Calculated properties

## orthorhombic ordered Sc0.75Al0.25N (space group No. 65), -1.5% biaxial strain parallel to (001)
PET-OMat-S (machine-learned potential) results
mean atomic volume: 10.6 Å3/atom

## tetragonal InTaHf2 (space group No. 123)
PBEsol results
DOS within ~0.2 eV of E_F: 0.889 states/eV per atom
average Fermi velocity: 3.733 10⁵ m/s
G_VRH: 49.09 GPa
E_VRH: 130.0 GPa
single-crystal elastic constant C11: 160.5 GPa
single-crystal elastic constant C12: 127.0 GPa